Calculated properties

- (21$\bar{3}$0) 180° domain wall in wurtzite ZnSe, IDB* inversion domain boundary, kinks every 2½ unit cells, wall step by motion of these kinks: r2SCAN meta-GGA (remark: not checked against measurements) domain wall formation energy per unit area 155.2 mJ/m², domain-wall migration barrier per unit area 80.7 mJ/m², polarization jump across the domain wall 115.3 μC/cm²
- the 180° domain wall on (10-10) in wurtzite LiI, the zigzag inversion boundary IDB*, at +3% biaxial strain across the polar axis: GGA-PBEsol (remark: not checked against measurements) domain wall formation energy per unit area 15.7 mJ/m², domain-wall migration barrier per unit area 37.4 mJ/m², polarization jump across the domain wall 39.3 μC/cm²